Simulation summary

| compound | system | method | remark | result |
|---|---|---|---|---|
| gas-phase reaction WO2I2 → WO2I + I | - | PBE0-D3(BJ) | not checked against measurements | reaction enthalpy at 298 K 311.1 kJ mol⁻¹; ΔrS at 298 K, 1 bar 148 J/(mol K) |
| C5H5 adsorbed on the Al/Co-terminated CoAl(110) surface | in-plane cell area 1.6 nm² | r2SCAN+rVV10//rev-vdW-DF2 | not checked against measurements; a forced packing, past saturation; the slab's lower magnetic state isn't used | average formation energy per adsorbed species at 5.0 per square nanometre, relative to CH4 and H2 in the gas phase 6.18 eV |